DFT results

A (11-20)-oriented surface of V4AuAsN2 [P-6m2] (6.0 Å film) was studied in r²SCAN+SOC (remark: doubtful: it includes the strain energy of another functional's geometry), where its specific surface energy equals 1.82 J/m2.

A (001)-oriented surface of Sr4IrPd [C2/c] (9.6 Å film) was studied in MS-B86bl (remark: doubtful: it includes the strain energy of another functional's geometry), where its specific surface energy equals 0.39 J/m2.

The (100) surface of RbLi2F3 [I4/mmm] (5.8 Å film) was studied in WC, where its specific surface energy equals 0.47 J/m2.

A (001)-oriented surface of AgSnMnTe3 [P21/m] (9.3 Å film) was studied in HSE06 hybrid DFT (remark: doubtful: it includes the strain energy of another functional's geometry), where its specific surface energy equals 0.02 J/m2.

Within r²SCAN+rVV10, a (001)-oriented surface of TaNiGe [Pnma] (10.7 Å film) is found to have a specific surface energy of 2.90 J/m2.

Within PET-MAD-S 1.6 (machine-learned potential), a (10-10)-oriented surface of MgLaIr2Ge2 [P-3m1] (11.2 Å film) is found to have a specific surface energy of 1.83 J/m2.

Within mBEEF, a (110)-oriented surface of Ir2Ni [I4/mmm] (9.5 Å film) (remark: doubtful: it includes the strain energy of another functional's geometry) is found to have a specific surface energy of 2.99 J/m2.

Within r2SCAN meta-GGA, the (110) surface of Hf5Ru4Ni [P4/mmm] (9.0 Å film) (remark: doubtful: the cells may differ in a second way, such as a distortion that only some of them made, so their differences needn't come from the stated change) is found to have a specific surface energy of 2.27 J/m2.